{"formula": "L10 VPt", "case": "+1% uniaxial strain along [001]", "xc": "GGA-PBEsol", "lowest optical phonon frequency at Γ (imaginary shown as negative) [cm-1]": 170.7}
{"formula": "trigonal ZnSbAs", "sg": "P3m1, no. 156", "xc": "r²SCAN", "lowest optical phonon frequency at Γ (imaginary shown as negative) [cm-1]": 48.52}